Simulation summary

crystal; case; theory; remark; no. of unpaired e⁻ (charge +3); no. of unpaired e⁻ (charge +1); no. of unpaired e⁻ (charge 0); no. of unpaired e⁻ (charge -1); m_loc(B), q = 0, PAW-sphere projection [μ_B]
alpha-arsenic selenide; B(i); r²SCAN+rVV10; "the spin is unsure; a lower state may be missing"; 0.0; 0.0; 1; 0.0; -0.01